First-principles data

Calculations on the (001) surface of NiSbS [P213] (8.8 Å film) with GGA-PBEsol yield a surface energy per unit area of 0.61 J/m2.
Calculations on the (10-10) surface of AuCuSn2 [P-3m1] (3.7 Å film) with PET-OMat-S (machine-learned potential) yield a surface energy per unit area of 0.55 J/m2.
Calculations on the (110) surface of L10 NiFe [P4/mmm] (8.7 Å film) with PET-OMat-S (machine-learned potential) yield a surface energy per unit area of 2.48 J/m2.
With GGA-PBEsol, we obtain for the NbW(100) surface [Cmmm, No. 65] (8.0-Å-thick slab) a surface energy per unit area of 3.54 J/m2.
In the lab, GaAs (F-43m) shows a surface energy of 0.76 J/m² (single crystal, (110) face, double cantilever beam). With RPBE, we obtain for the wurtzite gallium monoarsenide(11-20) surface (8.1-Å-thick slab) (remark: doubtful: it includes the strain energy of another functional's geometry) a surface energy per unit area of 0.39 J/m2.
With PET-OMAD-S (machine-learned potential), we obtain for the CdZnTe2(11-20) surface [P3m1, No. 156] (4.4-Å-thick slab) a surface energy per unit area of 0.22 J/m2.
When Mo (bcc, Im-3m) is measured, the mean surface energy is 2.2 J/m². Calculations on the body-centered cubic molybdenum(110) surface (19.9-Å-thick slab) with LDA (remark: doubtful: it includes the strain energy of another functional's geometry) yield a surface energy per unit area of 3.17 J/m2.
Calculations on the TiCoSi(10-10) surface [P-62m, No. 189] (20.6-Å-thick slab) with GGA-PBEsol yield a surface energy per unit area of 3.11 J/m2.
Calculations on the zinc-blende cadmium(II) selenide(110) surface (12.9-Å-thick slab) with PET-OMAD-S (machine-learned potential) yield a surface energy per unit area of 0.34 J/m2.
Calculations on the ZrVC2(11-20) surface [R-3m, No. 166] (9.3-Å-thick slab) with MACE-MPA-0 (machine-learned potential) yield a surface energy per unit area of 2.49 J/m2.
Calculations on the PtPdTe4(010) surface [P2_1/c, No. 14] (9.9-Å-thick slab) with LAK (remark: doubtful: it includes the strain energy of another functional's geometry) yield a surface energy per unit area of 0.03 J/m2.
In the lab, Fe (Im-3m) shows a mean surface energy of 1.95 J/m². Calculations on the bcc elemental iron(110) surface [Im-3m, No. 229] (8.0-Å-thick slab) with MEAM (force field) yield a surface energy per unit area of 2.35 J/m2.
Calculations on the HfZrN2(11-20) surface [P-6m2, No. 187] (4.7-Å-thick slab) with LDA yield a surface energy per unit area of 3.04 J/m2.
With rSCAN, we obtain for the Sn2PbSeTe2(11-20) surface [P3m1, No. 156] (8.8-Å-thick slab) (remark: doubtful: it includes the strain energy of another functional's geometry) a surface energy per unit area of 0.23 J/m2.
With r²SCAN, we obtain for the NiAs-type chromium(II) telluride(11-20) surface [P6_3/mmc, No. 194] (4.0-Å-thick slab) (remark: doubtful: it includes the strain energy of another functional's geometry) a surface energy per unit area of 0.28 J/m2.
With PBE+D3, we obtain for the (100) surface of Ga4AlP5 [I-4] (17.4 Å film) (remark: doubtful: it includes the strain energy of another functional's geometry) a surface energy per unit area of 1.33 J/m2.
In experiments on Al2O3 (phase not stated), the mean surface energy is 0.905 J/m² (polycrystal). Calculations on the (010) facet of aluminium oxide (Al2O3) [Pnnm, No. 58] (19.4-Å-thick slab) with MACE-MPA-0 (machine-learned potential) yield a surface energy per unit area of 1.60 J/m2.
In the lab, Si3N4 (phase not stated) shows a mean surface energy of 1.8 J/m² (clean powder). Calculations on the beta-trisilicon tetranitride(0001) surface (7.3-Å-thick slab) with r²SCAN yield a surface energy per unit area of 3.03 J/m2.
As measured, the (001) surface of MgO (Fm-3m) has a surface energy of 1.15 J/m² ((001) face, extrapolated to 0 K). Calculations on the (001) surface of MgO [Fm-3m] (8.5 Å film) with vdW-DF yield a surface energy per unit area of 1.07 J/m2.
With PBEsol+D3, we obtain for the rock-salt lithium iodide(110) surface (12.8-Å-thick slab) a surface energy per unit area of 0.44 J/m2.
With optB88-vdW, we obtain for the (11-20) surface of GaAl2P3 [P3m1] (3.9 Å film) (remark: doubtful: it includes the strain energy of another functional's geometry) a surface energy per unit area of 0.87 J/m2.
In experiments on the (110) surface of GaP (F-43m), the surface energy is 1.9 J/m² (zinc-blende, (110) face). With GGA-PBEsol, we obtain for the 3C-gallium monophosphide(110) surface (11.7-Å-thick slab) a surface energy per unit area of 0.87 J/m2.
Calculations on the Hg2P3Cl(001) surface [C2/c, No. 15] (3.7-Å-thick slab) with GGA-PBEsol yield a surface energy per unit area of 0.39 J/m2.
Calculations on the In4GaAs5(100) surface [Imm2, No. 44] (6.5-Å-thick slab) with GGA-PBE yield a surface energy per unit area of 0.49 J/m2.